[r2SCAN, with a whole hole] Sn4Cu3SrO12 in Im-3: σ_abs at the first O K-edge XAS peak (FCH) = 0.261 Mb, full-core-hole first-peak position in O 1s XAS = 530.1 eV, O K-edge energy at the first inflection point (full core hole) = 529.7 eV, position of the most intense feature in the oxygen K-edge spectrum calculated with a full 1s hole = 535.3 eV
[r2SCAN, with a whole hole] AlGd3O in Pm-3m: σ_abs at the first O K-edge XAS peak (FCH) = 0.758 Mb
[r2SCAN, with a whole hole] CuY2O4 in Cmce: σ_abs at the first O K-edge XAS peak (FCH) = 0.226 Mb, full-core-hole first-peak position in O 1s XAS = 529.31 eV, O K-edge energy at the first inflection point (full core hole) = 528.8 eV, position of the most intense feature in the oxygen K-edge spectrum calculated with a full 1s hole = 536.0 eV
[r2SCAN, with a whole hole] trirutile nickel(II) antimonate: σ_abs at the first O K-edge XAS peak (FCH) = 1.004 Mb, full-core-hole first-peak position in O 1s XAS = 532.02 eV, O K-edge energy at the first inflection point (full core hole) = 531.4 eV, position of the most intense feature in the oxygen K-edge spectrum calculated with a full 1s hole = 540.7 eV